Calculations on Sr3MnV2O8 (space group Pmc2_1) with r²SCAN yield a formation energy of -2.86 eV/atom.
With r²SCAN, we obtain for ScRhGe (space group Pnma) a volume of 16.6 Å³/atom.
With PBEsol+DMFT at 600 K with no U on the anions, paramagnetic, at long wavelengths, we obtain for MnFe2O5 (space group Cmcm) a long-wave refractive index by DMFT of 2.48.
Calculations on ScHf3C4 (space group Pm-3m) with G0W0 from r2SCAN yield a lifetime of electrons at 2 eV by G0W0 of 17.3 fs, an inelastic mean free path of electrons at 2 eV by G0W0 of 17.0 nm, an inelastic mean free path of electrons at 5 eV by G0W0 of 3.3 nm, a lifetime of holes at 2 eV by G0W0 of 5.3 fs and an inelastic mean free path of holes at 2 eV by G0W0 of 1.5 nm.
Calculations on Nb2CN (space group R-3m) with a learned potential, on a structure that the potential relaxed and DFT didn't yield a volume by a learned potential, on a structure that it relaxed and DFT didn't of 10.86 Å³ per atom, a formation energy by a learned potential, on a structure that it relaxed and DFT didn't of -0.937 eV per atom and an energy above rivals by a learned potential, on a structure that it relaxed and DFT didn't of 46 meV per atom.
With r2SCAN with the gap of HSE06, with independent particles, we obtain for NaGdTaNbO7 (space group Imma) a film's extinction coefficient k at 193 nm of 1.52 and a film's refractive index n at 193 nm of 2.19.
With r2SCAN+rVV10, we obtain for Cs2CdGeTe4 (space group Fddd) a density of 4.74 g/cm³, an energy above competing phases of 48 meV/atom and a cohesive energy of 2.83 eV/atom.
With HSE, we obtain for HfSe2S (space group P2_1/m) (carriers: both) a least vertical distance from the electrons' band to the next, near its edge, in HSE06 of 0.14 eV, a least vertical distance from the electrons' band to the next, near its edge, in HSE06, up to 5 eV of 0.14 eV, a hole mass in HSE06, in the lightest direction of 0.64 mₑ, a hole mass in HSE06, in the heaviest direction of 9.89 mₑ, a density-of-states mass of the holes in HSE06 of 2.92 mₑ and an assured density-of-states mass of the holes in HSE06 of 2.92 mₑ.
Calculations on the (10-13) BiHgSe surface (space group P-3m1) with r2SCAN+rVV10 (remark: perhaps lowered by a distortion) yield a surface energy of 0.29 J/m2.
With r²SCAN, we obtain for MgCrTe2 (space group P-3m1) a density of 5.50 g/cm³, a cohesive energy of 3.06 eV/atom and a states at Fermi level of 0.472 per eV per atom.
With HSE, we obtain for ordered AuGa0.5Al0.5O2 (space group P-3m1) a calculated least direct gap of 2.68 eV and a calculated band gap with spin-orbit coupling of 1.28 eV.
Calculations on MgNi3O7 (space group R-3) (temperature: 300) with Boltzmann equation in the hybrid HSE06 yield a mean lattice thermal conductivity at 300 K by the Boltzmann equation in HSE06 of 45.39 W/(m K), a lattice thermal conductivity in its worst direction at 300 K by the Boltzmann equation in HSE06 of 10.39 W/(m K), a ratio of the best direction's lattice thermal conductivity to the worst's at 300 K by the Boltzmann equation in HSE06 of 6.05 and a mean width of the phonons, as a share of their frequency, at 300 K by the Boltzmann equation in HSE06 of 0.51 %.
Calculations on WIr2 (space group Cmcm) with r²SCAN yield a formation energy of -0.31 eV/atom.
With r²SCAN, we obtain for a (1 1 1)-oriented surface of zinc(II) sulfide (ZnS) (space group Pa-3) an ionization energy of 6.57 eV. When ZnS (phase not stated) is measured, the ionisation energy is 7.5 eV (photothreshold).
Calculations on tantalum oxide nitride (TaON) (space group Pca2_1) with r²SCAN yield a formation energy of -2.08 eV/atom.
With HSE, we obtain for TeSeO4 (space group Cc) a calculated band gap of 4.18 eV.